amorphous mixed oxide of indium, gallium and zinc in the atomic proportions 1:1:2, Zn atom (bonded to 5 O; 3.17 Å from the defect) at an O vacancy (charge +2; the missing O was bonded to 2 Ga and 1 Zn; nearest metals Zn at 2.6 Å, Ga at 2.9 Å, Ga at 3.0 Å, Zn at 3.1 Å and Zn at 3.2 Å) by HSE06 on r2SCAN geometries (remark: such values missed their lab check; a learned potential made the glass; includes a lasting rearrangement of the glass) => zinc-67 quadrupolar coupling C_Q -28.5 MHz